When Ge2SnSiO8 [P1] ((1,1) superlattice) is calculated with RPBE, the E_form is -1.5 eV/atom.

We ran optB88-vdW on an isolated sheet of zirconium disulphide (ZrS2) and found that its E_form is -1.7 eV/atom.

We ran DFT-PBE on SbAlNAs [P3m1] (remark: doubtful: it includes the strain energy of another functional's geometry) and found that its E_form is 0.1 eV/atom.

We ran DFT-PBE on an isolated sheet of tantalum disulphide (TaS2) (remark: doubtful: it includes the strain energy of another functional's geometry) and found that its E_form is -1.0 eV/atom.

When Sn2ZrRuO6 [R3m] is calculated with DFT (LDA) (remark: doubtful: it includes the strain energy of another functional's geometry), the E_form is -2.0 eV/atom.

When a sheet of TiSe2 is calculated with DFT (LDA), the E_form is -1.1 eV/atom.

As measured, BaF2 (Fm-3m) has a formation enthalpy of -1207.1 kJ/mol, or -4.1703 eV/atom (298 K). We ran DFT-PBE on cubic BaF2 [Fm-3m] and found that its E_form is -3.9 eV/atom.

When Ta4CN2 [I-4m2] is calculated with DFT-PBEsol, the E_form is -0.9 eV/atom.

When a sheet of InBiPBr is calculated with PET-MAD-S 1.6 (machine-learned potential) (remark: doubtful: it includes the strain energy of another functional's geometry), the E_form is -0.3 eV/atom.

When PdPtGeSi [Pm] ((1,1) superlattice) is calculated with revPBE (remark: doubtful: it includes the strain energy of another functional's geometry), the E_form is -0.5 eV/atom.

In experiments on PdSi (Pnma), the formation enthalpy is -57.8 kJ/mol. We ran MACE-MPA-0 (machine-learned potential) on MnP-type palladium monosilicide and found that its E_form is -0.6 eV/atom.

When RuPtNi2Si2Ge2 [P1] (2 + 2 superlattice) is calculated with revPBE, the E_form is -0.4 eV/atom.

When TaVN2 [Imm2] is calculated with PET-OMat-S (machine-learned potential), the E_form is -1.2 eV/atom.

When Nb2TiVSi4 [Pmm2] is calculated with MACE-MPA-0 (machine-learned potential) (remark: doubtful: it relaxed to a cell whose proportions differ from the given one's by over 8%), the E_form is -0.4 eV/atom.

When an isolated sheet of Y2Te2Se is calculated with revPBE+D3(BJ)-ATM, the E_form is -1.4 eV/atom.

When Ta3Ti [Cmmm] is calculated with rSCAN (remark: doubtful: it includes the strain energy of another functional's geometry), the E_form is 0.0 eV/atom.